First-principles data

Within r2SCAN, Sr2Fe5Pt12 (R-3m, no. 166) is found to have a net magnetization of 1.0 Bohr magnetons per atom.
Within r2SCAN, LiFeGe (F-43m) is found to have a net magnetization of 0.0 Bohr magnetons per atom.
Within r2SCAN+rVV10, Au4S (P-1, no. 2) is found to have a net magnetization of 0.0 Bohr magnetons per atom.
AuSbF2 (Cmcm) was studied in r2SCAN, where its net magnetization equals 0.0 Bohr magnetons per atom.
Within r2SCAN+U, CoAl3O6 (R32) is found to have a net magnetization of 0.0 Bohr magnetons per atom.
GaSnTaO6 (P2/c, no. 13) was studied in r2SCAN+rVV10, where its net magnetization equals 0.0 Bohr magnetons per atom.
TaVGe2 (R3) was studied in r2SCAN, where its net magnetization equals 0.0 Bohr magnetons per atom.
Within r2SCAN, LaCu3O6 (P42/nmc, no. 137) (remark: the magnetic order is undecided) is found to have a net magnetization of 0.1 Bohr magnetons per atom.
Within r2SCAN, InMoO3 (P21/c, no. 14) is found to have a net magnetization of 0.0 Bohr magnetons per atom.
Within r2SCAN+rVV10, BiSnTe3 (R-3, no. 148) is found to have a net magnetization of 0.0 Bohr magnetons per atom.
Within r2SCAN+rVV10, Bi2ZnZrO6 (Pc) is found to have a net magnetization of 0.0 Bohr magnetons per atom.
ScIn2N3 (Cmc21) was studied in r2SCAN, where its net magnetization equals 0.0 Bohr magnetons per atom.